HSE predicts that Co2Ag2Ir3 in No. 8 (-1.6% (001) biaxial strain) (remark: doubtful: the cell isn't fully relaxed) has a near-Fermi-level density of states (DOS, window half-width ≈ 0.2 eV) of 0.312 states/eV per atom, a spin polarization near the Fermi level of 8.92 %, a highest spin magnetic moment among all atomic sites of 2.368 μB, an E_strained − E_unstrained of -1.019 meV atom⁻¹ and an avg. in-plane stress (+ = tension) of -3.999 GPa.
GGA-PBEsol gives Ru2Ni3 in Immm a ΔHf of 0.12 eV atom⁻¹.